First-principles data

LAK on r2SCAN geometries run on amorphous InGaZnO4 (cooled at 3 K/ps), O atom (bonded to 1 In, 1 Ga and 1 Zn; 2.91 Å from the defect) at an O vacancy (charge +2; the missing O was bonded to 1 In, 1 Ga and 2 Zn; nearest metals Zn at 2.1 Å, Zn at 2.3 Å, In at 2.5 Å, Zn at 3.0 Å and Ga at 3.1 Å) (remark: such values missed their lab check; a learned potential made the glass; includes a lasting rearrangement of the glass) finished: ¹⁷O quadrupole coupling constant (C_Q) = 5.16 MHz
HSE06 on r2SCAN geometries run on amorphous In-Ga oxide (In:Ga = 1:2), O atom (bonded to 1 In and 2 Ga; 2.75 Å from the defect) at an O vacancy holding one H (charge +1; as H on metal; the missing O was bonded to 2 In and 1 Ga; nearest metals Ga at 1.9 Å, In at 2.2 Å, In at 2.4 Å, Ga at 3.0 Å and Ga at 3.4 Å) (remark: such values missed their lab check; a learned potential made the glass) finished: ¹⁷O quadrupole coupling constant (C_Q) = 6.52 MHz
HSE06 on r2SCAN geometries run on amorphous 2:1:3 indium-gallium-zinc oxide, O atom (bonded to 1 In, 1 Ga and 1 Zn; 2.85 Å from the defect) at an O vacancy (charge +2; the missing O was bonded to 1 In, 1 Ga and 2 Zn; nearest metals Zn at 2.1 Å, Zn at 2.1 Å, In at 2.4 Å, Ga at 2.6 Å and In at 3.0 Å) (remark: such values missed their lab check; a learned potential made the glass) finished: ¹⁷O quadrupole coupling constant (C_Q) = 6.50 MHz
HSE06 on r2SCAN geometries run on amorphous 5:1:6 indium-gallium-zinc oxide, O atom (bonded to 3 In; to 3 In and 1 Zn without the defect; 2.25 Å from the defect) at an O vacancy (charge +2; the missing O was bonded to 4 In; nearest metals In at 1.7 Å, In at 2.1 Å, In at 2.3 Å, In at 2.5 Å and Zn at 3.2 Å) (remark: such values missed their lab check; a learned potential made the glass; includes a lasting rearrangement of the glass) finished: ¹⁷O quadrupole coupling constant (C_Q) = 4.92 MHz